{"compound": "beta-silicon nitride", "space_group": "P63/m, hexagonal", "system": "interstitial nitrogen, net spin 1 μB at charge +2 and 0 μB at charge +1", "method": "HISS", "remark": "from an extrapolated curve; such barriers missed their lab check, and real ones can be far lower", "Marcus barrier for hole capture in charge state +1 [eV]": 0.13}
{"compound": "monoclinic HfO2", "space_group": "P21/c", "system": "interstitial Ti, net spin 0 μB at charge +4 and 1 μB at charge +3", "method": "HISS", "remark": "such barriers missed their lab check, and real ones can be far lower", "Marcus barrier for electron capture in charge state +4 [eV]": 1.19}
{"compound": "alpha-gallium(III) nitride", "system": "fluorine dopant on a nitrogen site next to the gallium vacancy, net spin 1 μB at charge +2 and 2 μB at charge +1", "method": "HISS", "remark": "the spin is unsure; may be a broken-symmetry spin state; other motions may carry the capture; such barriers missed their lab check, and real ones can be far lower", "Marcus barrier for electron capture in charge state +2 [eV]": 1.86}
{"compound": "4H-silicon carbide", "system": "gallium dopant on a silicon site next to the carbon vacancy, on the hexagonal site of Si and the quasi-cubic site of C, net spin 0 μB at charge +1 and 1 μB at charge 0", "method": "HISS", "remark": "such barriers missed their lab check, and real ones can be far lower", "Marcus barrier for electron capture in charge state +1 [eV]": 0.24, "classical barrier for hole capture at charge state 0 (configuration-coordinate diagram) [eV]": 1.89, "Marcus barrier for hole capture in charge state 0 [eV]": 1.69}
{"compound": "beta-gallia", "space_group": "C2/m, monoclinic", "system": "silver dopant on a gallium site, on the Ga site with 6 O neighbours at a mean 2.00 Å, net spin 2 μB at charge 0 and 1 μB at charge -1", "method": "HISS", "remark": "such barriers missed their lab check, and real ones can be far lower", "Marcus barrier for electron capture in charge state 0 [eV]": 0.60}
{"compound": "silicon-I", "system": "gold at a substitutional site next to the fluorine interstitial, net spin 1 μB at charge +1 and 2 μB at charge 0", "method": "r2SCAN meta-GGA", "remark": "it has rearranged away from the named sites; the spin is unsure; such barriers missed their lab check, and real ones can be far lower", "Marcus barrier for electron capture in charge state +1 [eV]": 0.94}
{"compound": "IGZO", "space_group": "P2/m, monoclinic", "system": "iridium dopant on a gallium site, with its cations ordered, net spin 0 μB at charge +2 and 1 μB at charge +1", "method": "r2SCAN meta-GGA", "remark": "a lower electronic state was found; such barriers missed their lab check, and real ones can be far lower", "Marcus barrier for electron capture in charge state +2 [eV]": 0.01, "classical barrier for hole capture at charge state +1 (configuration-coordinate diagram) [eV]": 0.04, "Marcus barrier for hole capture in charge state +1 [eV]": 0.05}
{"compound": "α-aluminium oxide", "system": "rhodium dopant on an aluminum site, net spin 1 μB at charge +1 and 0 μB at charge 0", "method": "r2SCAN meta-GGA", "remark": "such barriers missed their lab check, and real ones can be far lower", "Marcus barrier for hole capture in charge state 0 [eV]": 0.01}
{"compound": "zinc-blende Si0.5Ge0.5", "system": "cadmium dopant on a silicon site, an ordered alloy, net spin 1 μB at charge -1 and 0 μB at charge -2", "method": "HSE06 hybrid DFT", "remark": "such barriers missed their lab check, and real ones can be far lower", "Marcus barrier for electron capture in charge state -1 [eV]": 0.37, "Marcus barrier for hole capture in charge state -2 [eV]": 0.40}
{"compound": "alpha-quartz silicon dioxide", "space_group": "P3221, trigonal", "system": "silicon vacancy, net spin 0 μB at charge -2 and 1 μB at charge -3", "method": "r2SCAN meta-GGA", "remark": "a lower electronic state was found; an unsure charge correction; one vibration describes it poorly; from an extrapolated curve; such barriers missed their lab check, and real ones can be far lower", "Marcus barrier for electron capture in charge state -2 [eV]": 0.04}
{"compound": "monoclinic zirconium oxide", "system": "silicon dopant on a zirconium site, net spin 1 μB at charge +1 and 0 μB at charge 0, in a metastable form at charge +1", "method": "HSE06 hybrid DFT", "remark": "from an extrapolated curve; such barriers missed their lab check, and real ones can be far lower", "Marcus barrier for electron capture in charge state +1 [eV]": 1.87}
{"compound": "bixbyite indium sesquioxide", "system": "interstitial oxygen, net spin 1 μB at charge -1 and 0 μB at charge -2", "method": "r2SCAN meta-GGA", "remark": "one charge is never the lowest (negative U); the host also self-traps holes; such barriers missed their lab check, and real ones can be far lower", "Marcus barrier for hole capture in charge state -2 [eV]": 0.06}